Simulation summary

With PBEsol, we obtain for a thin film exposing the (100) face of barium monosilicide (BaSi) (≈7 Å thick, Ba → Sr substitution at the outermost Ba sites) a mean density of states in a window of roughly ±0.2 eV centred on E$_F$ of 0.748 states/eV per atom. Calculations on the (10$\bar{1}$0) CuScSi surface (P$\bar{6}$2m) (film 16.4 angstroms in thickness) with r2SCAN yield a WF of 3.12 eV. Calculations on KNaHCl (I$\bar{4}$m2) with PBE yield an electron effective mass of 0.82 m_0. Calculations on the (001) surface of Pd (Fm-3m) (9.9 Å film) with PBE yield an average distance from each atom to its closest neighbor of 2.768 Å, a height difference between the highest and lowest nuclei in the film of 7.803 Å and a minimum nearest-neighbour distance of 2.765 Å. With PBEsol, we obtain for Cu substituting for Cd in CdZn3O4 (Pm) (1 in 4) a cell parameter a of 5.333 Å, a b-axis lattice constant of 3.258 Å, a lattice constant c of 5.754 Å, a mean distance between the dopant and its 4 nearest neighbours of 1.967 Å and a relative change in volume per atom of -2.170 %. Calculations on the (001) Pd$_2$SiGe surface (P2$_1$) (film 10.7 angstroms in thickness) with PBE yield a surface energy of 0.58 J m-2. Calculations on Ge2Hf3SiN8 (Pm) with PBEsol (remark: doubtful) yield a reciprocal of the direction-averaged inverse hole effective mass of 1.406 m_0. With HSE06@PBE, we obtain for Mg incorporated on the Zn sublattice in zinc metastannate (ZnSnO$_3$) (R32) (substituted fraction x = 1/8) a calculated maximum gap around the Fermi energy of 3.187 eV and a calculated ε(lowest unoccupied) − ε(highest occupied) of 3.187 eV. Experiment gives ZnSnO3 (phase not stated) a band gap of 3.5 eV (1e+20 carriers per cm³).